[optB88-vdW] AgZnGaS3 [#8] (remark: doubtful): hole mass (harmonic mean over directions) = 1.114 m_e
[DFT-r2SCAN] SnSiC [#8]: mean distance from the Sn site to its first shell of neighbours = 2.277 Å
[DFT-PBEsol] AgCuAl2S4 [#121]: elastic constant C13 = 72.58 GPa, elastic constant C33 = 105.9 GPa, elastic constant C44 = 34.88 GPa, Poisson's ratio (Hill average) = 0.357, longitudinal speed of sound in a polycrystal = 5.654 km/s, transverse speed of sound in a polycrystal = 2.662 km/s
[DFT-r2SCAN] Cu2CdTiSTe3 [Cm] (remark: without LO-TO splitting): top optical phonon = 385 cm⁻¹
[PBE0] scheelite-type yttrium vanadate [#88], -1% strain applied along the [001] axis: calculated smallest direct gap = 5.141 eV [experiment: unstrained YVO4 (I41/amd): band gap = 3.5 eV]
[rev-vdW-DF2] Cu2In2S3Te [#5] (remark: doubtful: the gap is so narrow that the bands may be crossed or inverted): calculated smallest direct gap = 0.051 eV
[DFT-PBEsol] YRh2Sn [#139]: elastic Debye temperature = 308.0 K
[vdW-DF-cx] δ-tungsten mononitride: density of states within about 0.4 eV of the Fermi level = 0.534 states/eV per atom
[DFT-HSE06] SrMoO4 [C2/c]: calculated smallest direct gap = 4.284 eV
[DFT-r2SCAN] Y2GaSi [#6]: density of states within about 0.4 eV of the Fermi level = 0.590 states/eV per atom, highest zone-centre vibration of the computed cell = 299.7 cm⁻¹, energy of mixing from YGa and YSi in the Cmcm structure = -23.41 meV/atom
[DFT-PBEsol] In3NAs2 [#156], (10-10) in-plane biaxial strain of -1% (remark: without LO-TO splitting): top optical phonon = 490 cm⁻¹
[DFT-PBEsol] HgZnSe2 [#8], under 4 GPa pressure: lowest optical phonon at the zone centre (negative if imaginary) = 12.37 cm⁻¹
[DFT-PBEsol] Tl2SnZn2Te4 [#12]: elastic Debye temperature = 144.7 K
[PET-OMat-S (machine-learned potential)] LiTi2C [R3m]: elastic constant C44 = 7.37 GPa, Poisson's ratio (Hill average) = 0.299
[DFT-PBEsol] La6N4TeS [C2/m]: energy of formation = -1.5 eV per atom
[DFT-HSE06] Be2SSe [#115], under 4.5 GPa pressure: calculated smallest direct gap = 3.515 eV
[DFT-HSE06] Cu2InAlTe4 [I-4]: calculated band gap = 1.5 eV
[DFT-r2SCAN] Pt2SO [#69]: longitudinal speed of sound in a polycrystal = 4.257 km/s, transverse speed of sound in a polycrystal = 1.762 km/s, elastic Debye temperature = 237.4 K
[DFT-r2SCAN] Al5As2Sb3 [#160]: lowest optical phonon at the zone centre (negative if imaginary) = 42.54 cm⁻¹, mean lattice thermal conductivity at 300 K = 37.10 W/(m K), lattice thermal conductivity across the c axis at 300 K = 42.12 W/(m K), mean lattice thermal conductivity at 300 K with a single isotope of each element = 37.95 W/(m K)
[DFT (LDA)] Ni3InSi2 [#191]: volume = 13 Å³ per atom
[DFT-PBEsol] Tl2PtBr4Cl2 [#139]: energy of formation = -0.8 eV per atom
[HISS] CsYIn2Br6 [#146]: calculated band gap = 4.2 eV
[DFT-HSE06] Pd7Pb [I4/mmm]: lowest optical phonon at the zone centre (negative if imaginary) = 81.13 cm⁻¹
[v2-sregTM] PbSi4C5 [I-4]: calculated band gap = 2.0 eV
[DFT-r2SCAN] titanium(IV) selenide (TiSe2) [#61] (remark: without LO-TO splitting): top optical phonon = 295 cm⁻¹
[PBEsol0] NaGdSe2 [#166], -2.4% (0001) biaxial strain, out-of-plane dimension fixed (remark: without LO-TO splitting): top optical phonon = 201 cm⁻¹
[r2SCAN+SOC] Sc2Si3Ge [#166]: volume = 17 Å³ per atom
[DFT-r2SCAN] RbAgSc2S4 [#187], lattice parameters set to RbKSc2S4 values: lowest optical phonon at the zone centre (negative if imaginary) = -30.57 cm⁻¹, mean electronic relative permittivity = 5.913, long-wavelength refractive index (mean over directions) = 2.432, birefringence (extraordinary less ordinary index) = -0.234
[DFT-r2SCAN] Mg4RhCu [#123]: resistivity from phonons at 300 K (in the basal plane) = 5.405 μΩ cm, resistivity from phonons at 300 K (along c) = 6.163 μΩ cm, electron-phonon coupling constant λ = 0.181, electrons' mean free path at 300 K = 24.36 nm
[DFT (LDA)] KBiTe2 [#166]: volume = 35 Å³ per atom
[DFT-HSE06] SrAg2SiS3Se [P1]: transverse speed of sound in a polycrystal = 1.847 km/s, elastic Debye temperature = 217.4 K
[optB88-vdW] MgZnO2 [Pmmn], +1% biaxial strain in the (100) plane: energy relative to the unstrained cell = 2.182 meV/atom, mean in-plane stress, positive in tension = 3.575 GPa